First-principles data

r2SCAN+SOC gives Y7LuC3N (R3m) (at 1.5 GPa) a density of electronic states g(E) within roughly 0.4 eV on either side of the Fermi level of 0.664 states/eV per atom.
HSE12 predicts that In4AuIrCaSr (P1, no. 1) ((001) biaxial strain, ε∥ = +2%, ε⊥ = 0) has a density of electronic states g(E) within roughly 0.4 eV on either side of the Fermi level of 0.365 states/eV per atom.
DFT (r2SCAN) gives TaHfSe3Te (Pm, no. 6) a density of electronic states g(E) within roughly 0.4 eV on either side of the Fermi level of 0.420 states/eV per atom.
mBEEF predicts that Au2Co2Ti3Hf (Cm, no. 8) (under 10 GPa) has a density of electronic states g(E) within roughly 0.4 eV on either side of the Fermi level of 0.748 states/eV per atom.
mTASK gives Sn3Ge2Pb7 (P3m1, no. 156) a density of electronic states g(E) within roughly 0.4 eV on either side of the Fermi level of 0.178 states/eV per atom.
WC predicts that Ca3Zn2Ga (P-3m1) (+0.5% biaxial strain in the (10-10) plane) has a density of electronic states g(E) within roughly 0.4 eV on either side of the Fermi level of 0.568 states/eV per atom.
hybrid DFT (HSE06) gives Ru2V2Ti2TaZr (P-4m2, no. 115) a density of electronic states g(E) within roughly 0.4 eV on either side of the Fermi level of 0.392 states/eV per atom and a largest atomic spin magnetic moment of 2.426 μB.
MGGAC gives WMoTi4Se2Te10 (Cm, no. 8) (-3% strain applied along the [010] axis) a density of electronic states g(E) within roughly 0.4 eV on either side of the Fermi level of 0.643 states/eV per atom.
v2-sregTM gives V2HfC2 (C2/m, no. 12) (ordered C2/m structure) a density of electronic states g(E) within roughly 0.4 eV on either side of the Fermi level of 0.552 states/eV per atom.
rVV10 predicts that ReNbZr2S8 (Imm2, no. 44) (ε = +1.5% along [001], all other strain components zero) has a density of electronic states g(E) within roughly 0.4 eV on either side of the Fermi level of 0.328 states/eV per atom, a strain energy per atom of 2.090 meV per atom and a σ_uniaxial (tensile > 0) of 2.157 GPa.
DFT-PBEsol gives Nb4O5 (P42/nmc) (-0.8% biaxial strain in the (110) plane) a density of electronic states g(E) within roughly 0.4 eV on either side of the Fermi level of 0.298 states/eV per atom, a strain energy per atom of 2.262 meV per atom and a mean in-plane normal stress in the tension-positive convention of -3.662 GPa.
DFT (r2SCAN) predicts that Fe2TlTe3 (Cmcm) (spins parallel) has a density of electronic states g(E) within roughly 0.4 eV on either side of the Fermi level of 0.520 states/eV per atom, a spin polarisation near the Fermi level of 18.73 % and a largest atomic spin magnetic moment of 2.682 μB.
MGGAC predicts that tetragonal Mo5Si3 (I4/mcm) (+1.5% uniaxial strain along [110]) has a density of electronic states g(E) within roughly 0.4 eV on either side of the Fermi level of 0.613 states/eV per atom.
hybrid DFT (HSE06) predicts that Ge3Bi2Te6 (R3m, no. 160) (-0.75% strain applied along the [11-20] axis) has a density of electronic states g(E) within roughly 0.4 eV on either side of the Fermi level of 0.182 states/eV per atom.
hybrid DFT (HSE06) gives NbTiPbBaO6 (I4/mmm, no. 139) a density of electronic states g(E) within roughly 0.4 eV on either side of the Fermi level of 0.186 states/eV per atom.
DFT (r2SCAN) predicts that MnFe3B4 (Cm) has a density of electronic states g(E) within roughly 0.4 eV on either side of the Fermi level of 0.423 states/eV per atom, a spin polarisation near the Fermi level of -34.33 %, a largest atomic spin magnetic moment of 2.427 μB and an energy relative to the Pmm2 ordering of -1.745 meV per atom.
DFT-PBEsol predicts that Mn5ZrHf4 (P4/mmm, no. 123) (magnetic moments reversed on every other (110) plane) (remark: doubtful) has a density of electronic states g(E) within roughly 0.4 eV on either side of the Fermi level of 1.478 states/eV per atom.
LAK gives Al6CoGe2 (P-6, no. 174) a density of electronic states g(E) within roughly 0.4 eV on either side of the Fermi level of 0.306 states/eV per atom.
In experiments on NpAs2 (ZrSiS type, P4/nmm), the ordered moment is 1.45 μB (for Np). DFT (LDA) predicts that neptunium diarsenide (Cmce, no. 64) has a density of electronic states g(E) within roughly 0.4 eV on either side of the Fermi level of 2.035 states/eV per atom, a spin polarisation near the Fermi level of 81.80 % and a largest atomic spin magnetic moment of 3.422 μB.
DFT-PBEsol predicts that Mo3Ir (P3m1) has a density of electronic states g(E) within roughly 0.4 eV on either side of the Fermi level of 1.024 states/eV per atom.
DFT (r2SCAN) predicts that GaZr4B (P4/mcc, no. 124) (under 2.5 GPa) has a density of electronic states g(E) within roughly 0.4 eV on either side of the Fermi level of 0.963 states/eV per atom.
DFT (r2SCAN) predicts that Cu4ZnCdAl2Te8 (Amm2) (+1% biaxial strain in the (001) plane) has a density of electronic states g(E) within roughly 0.4 eV on either side of the Fermi level of 0.493 states/eV per atom, a strain energy per atom of 0.960 meV per atom and a mean in-plane normal stress in the tension-positive convention of 0.429 GPa.
DFT (r2SCAN) predicts that Ni2MnNb (I4/mmm, no. 139) (magnetic ordering: 120° spiral) has a density of electronic states g(E) within roughly 0.4 eV on either side of the Fermi level of 0.732 states/eV per atom and a largest atomic spin magnetic moment of 3.030 μB.
hybrid DFT (HSE06) gives Ni12Pt3Mn (P4/mmm, no. 123) (at the lattice parameters of MnCo3Ni12) a density of electronic states g(E) within roughly 0.4 eV on either side of the Fermi level of 0.432 states/eV per atom, a spin polarisation near the Fermi level of -51.30 % and a largest atomic spin magnetic moment of 3.758 μB.
vdW-DF-C09 predicts that Ga2Ir4Sr4SiGe (I4mm, no. 107) has a density of electronic states g(E) within roughly 0.4 eV on either side of the Fermi level of 0.473 states/eV per atom.
HSE06+D3(BJ) predicts that Mo2NbTiS8 (P-6m2, no. 187) (at the lattice parameters of ZrNbMo2S8) has a density of electronic states g(E) within roughly 0.4 eV on either side of the Fermi level of 0.233 states/eV per atom.
vdW-DF-cx predicts that Fe2Y4Cd3 (P2/m, no. 10) (spin-unpolarized) has a density of electronic states g(E) within roughly 0.4 eV on either side of the Fermi level of 0.995 states/eV per atom.
HISS predicts that Ni3PdRh3Fe7 (P4mm, no. 99) (at the lattice parameters of Fe7Co3PdNi3) has a density of electronic states g(E) within roughly 0.4 eV on either side of the Fermi level of 0.357 states/eV per atom and a spin polarisation near the Fermi level of -41.11 %.
vdW-DF3-opt1 predicts that Re2Ti2S7Te (Pm, no. 6) has a density of electronic states g(E) within roughly 0.4 eV on either side of the Fermi level of 0.317 states/eV per atom.
N12 gives In2Eu (Imma, no. 74) a density of electronic states g(E) within roughly 0.4 eV on either side of the Fermi level of 1.537 states/eV per atom, a spin polarisation near the Fermi level of 70.26 % and a largest atomic spin magnetic moment of 6.657 μB.
rev-vdW-DF2+SOC predicts that VHf3Te8 (R-3m, no. 166) (remark: doubtful) has a density of electronic states g(E) within roughly 0.4 eV on either side of the Fermi level of 0.593 states/eV per atom and a largest atomic spin magnetic moment of 0.000 μB.
DFT-PBEsol predicts that Ge5Si4C3 (Pm) has a density of electronic states g(E) within roughly 0.4 eV on either side of the Fermi level of 0.109 states/eV per atom.